Formula	System	Theory	Remark	log₁₀(k_−1/s⁻¹), reverse step, per site with θ = 1 for each reacting adsorbate, T = 300 °C	log10 of the reaction probability per incident gas molecule at 300 °C
reaction Cu(hfac)(cod)* → Cu(CF3C(O)CC(CF3)O)(cod)* + H* on Cu(111)	cod: 1,5-cyclooctadiene, hfac: hexafluoroacetylacetonate	harmonic transition-state theory on RPBE//rev-vdW-DF2	only an estimate, as no saddle converged	4.7	-28.7